{"compound": "amorphous Ga-Zn oxide (Ga:Zn = 5:1)", "system": "Ga atom (bonded to 4 O; 2.85 Å from the defect) at an O vacancy (charge +2; the missing O was bonded to 2 Ga and 1 Zn; nearest metals Zn at 2.1 Å, Ga at 2.4 Å, Ga at 2.6 Å, Ga at 2.9 Å and Ga at 3.2 Å)", "method": "DFT (r2SCAN)", "remark": "such values missed their lab check; a learned potential made the glass", "⁷¹Ga quadrupole coupling constant (C_Q) [MHz]": 24.0, "quadrupolar asymmetry parameter η_Q": 0.53}
{"compound": "a-InGaO (In:Ga = 1:5)", "system": "Ga atom (bonded to 4 O; 3.69 Å from the defect) at an O vacancy holding one H (charge -1; as H on metal; the missing O was bonded to 3 Ga; nearest metals Ga at 1.6 Å, Ga at 1.8 Å, Ga at 2.5 Å, Ga at 3.4 Å and Ga at 3.6 Å)", "method": "LAK on r2SCAN geometries", "remark": "such values missed their lab check; a learned potential made the glass; metals trap two of the electrons, and in HSE06 such forms are almost never as stable as charge +1; the sign means little, as η is near 1", "⁷¹Ga quadrupole coupling constant (C_Q) [MHz]": -15.7}
{"compound": "am-Ga₂O₃", "system": "Ga atom (bonded to 6 O; to 5 O without the defect; 2.52 Å from the defect) at interstitial H (charge -1; as a hydroxyl; nearest metals Ga at 2.3 Å, Ga at 2.5 Å, Ga at 2.7 Å, Ga at 2.8 Å and Ga at 3.0 Å)", "method": "DFT (r2SCAN)", "remark": "such values missed their lab check; a learned potential made the glass; metals trap two of the electrons; includes a lasting rearrangement of the glass; the sign means little, as η is near 1", "⁷¹Ga quadrupole coupling constant (C_Q) [MHz]": 16.7, "quadrupolar asymmetry parameter η_Q": 0.90}
{"compound": "amorphous Ga-Zn oxide (Ga:Zn = 1:1)", "system": "Ga atom (bonded to 4 O; 3.58 Å from the defect) at an O vacancy (charge 0; the missing O was bonded to 2 Ga and 1 Zn; nearest metals Ga at 1.5 Å, Ga at 1.7 Å, Ga at 3.5 Å, Ga at 3.6 Å and Zn at 3.6 Å)", "method": "DFT (r2SCAN)", "remark": "such values missed their lab check; a learned potential made the glass; includes a lasting rearrangement of the glass", "⁷¹Ga quadrupole coupling constant (C_Q) [MHz]": 9.5, "quadrupolar asymmetry parameter η_Q": 0.53}
{"compound": "amorphous phase of In-Ga-Zn-O with 1:4:1 cation stoichiometry", "system": "Ga atom (neighbours O at 1.86, 1.87 and 1.88 Å; H at 1.58 Å; nearest metal Ga at 3.03 Å; 1.58 Å from the defect) at an O vacancy holding one H (charge -1; as H on metal; the missing O was bonded to 1 In and 2 Ga; nearest metals Ga at 1.8 Å, Ga at 2.0 Å, In at 2.5 Å, Zn at 3.3 Å and Ga at 3.4 Å)", "method": "DFT (r2SCAN)", "remark": "such values missed their lab check; a learned potential made the glass; it may ionize in a larger cell; metals trap two of the electrons, and in HSE06 such forms are almost never as stable as charge +1", "⁷¹Ga quadrupole coupling constant (C_Q) [MHz]": 21.4, "quadrupolar asymmetry parameter η_Q": 0.31}